Calculated properties

Calculations on orthorhombic MgIr3 in Imm2, no. 44 with r2SCAN meta-GGA yield a distance from iridium to the furthest atom in its first coordination sphere of 2.813 Å. Calculations on MoIr5 in Cmmm with r2SCAN meta-GGA yield a distance from iridium to the furthest atom in its first coordination sphere of 2.825 Å.